Simulation summary

two-atom system of uncharged Sc and Os in free space, lowest state found, referenced to the free atoms by scalar-relativistic MP2 (remark: not checked against measurements; lacks spin-orbit coupling, which matters here; far from CCSD(T), as second order isn't enough) → E_int at R = 1.3 Å 22.26 eV, E_int at R = 1.4 Å 9.844 eV, E_int at R = 1.5 Å 2.413 eV, E_int at R = 1.6 Å -1.813 eV, E_int at R = 1.8 Å -4.769 eV
two-atom system of uncharged Si and Tc in free space, most stable electronic state found by scalar-relativistic r2SCAN → excitation energy from the lowest to the next electron configuration found at 0.7 Å 0.66 eV, excitation energy from the lowest to the next electron configuration found at 0.8 Å 0.62 eV, excitation energy from the lowest to the next electron configuration found at 0.9 Å 0.17 eV, excitation energy from the lowest to the next electron configuration found at 1 Å 0.97 eV, excitation energy from the lowest to the next electron configuration found at 1.1 Å 0.92 eV, excitation energy from the lowest to the next electron configuration found at 1.2 Å 0.24 eV
aqueous half-reaction [Ru(OH)(H2O)5]²⁺ + e⁻ ⇌ [Ru(OH)(H2O)5]⁺ by PBE0-D3(BJ)/SMD//B3LYP-D4 with 12 explicit outer waters (remark: the method's mean absolute error on like measurements is 0.19 V) → standard redox potential (vs. SHE) -0.35 V
solid Al(NMe3)2Cl2H, molecular crystal, space group Pnma, Z = 4 by r2SCAN-D4//rev-vdW-DF2 (remark: the same calculation in rev-vdW-DF2 missed its lab check on differences between like compounds) → energy of sublimation in the static-lattice approximation 88.9 kJ/mol, sublimation enthalpy at 298 K, estimated as the static lattice energy magnitude minus 2RT 83.9 kJ/mol, D4 dispersion contribution to the static sublimation energy 50.5 kJ/mol